Within MACE-MPA-0 (machine-learned potential), Nb₂Ni (I4/mcm, No. 140) is found to have a K0 of 195 GPa. Within HSE12s, the (110) surface of Sc2HfGa (P4/mmm) (9.0 Å film) is found to have an E_vac − EF of 3.7 eV. Within DFT-r2SCAN, Fe substituting for Al in gamma-TiAl (P4/mmm) (25% Fe) (remark: doubtful: the cells may be in different spin or electronic states, so their differences needn't come from the stated change) is found to have a mean density of states in a window of roughly ±0.4 eV centred on EF of 0.704 states/eV per atom. Sn on the Ga site (Sn_Ga) in perovskite YGaO₃ (1 out of 8) was studied in DFT-HSE06 (remark: doubtful: it includes the strain energy of another functional's geometry), where its ΔE_sub equals 3.9 eV.